First-principles data

Formula; Symmetry; Method; Result
Cl8InSn2Y; P-1; r2SCAN+rVV10; "mean Bader charge (Y) 2.18 e; mean Bader charge (In) 0.83 e; mean Bader charge (Sn) 1.35 e; mean Bader charge (Cl) -0.71 e"
InSiY4; P2_1/m; r2SCAN meta-GGA; "mean Bader charge (Y) 1.24 e; mean Bader charge (In) -2.30 e; mean Bader charge (Si) -2.40 e"